Calculated properties

## Au3NbSe2Te2 (Cmm2)
GW (G0W0 from r2SCAN) results
theoretical electronic band gap: 1.35 eV

## ordered Nb0.5Ta0.5Al (Cmmm)
LDA results
theoretical electronic band gap: 0.00 eV

## Ba6S5Te (C2/m)
TASK results
theoretical electronic band gap: 3.45 eV

## KPbSb (P63mc)
HSE06 results
theoretical electronic band gap: 0.64 eV

## InBiV2O8 (I-4m2)
LDA+U results
theoretical electronic band gap: 2.06 eV

## MgSbTe2Br (C2/m)
PBEsol results
theoretical electronic band gap: 1.18 eV

## Ba2Sr2P2O (I4/mmm), -1% biaxial strain in the (001) plane
evGW0@r2SCAN results
theoretical electronic band gap: 1.39 eV

## ordered LuAl0.5In0.5O3 (P2_1/c)
r2SCAN+rVV10 results
theoretical electronic band gap: 4.65 eV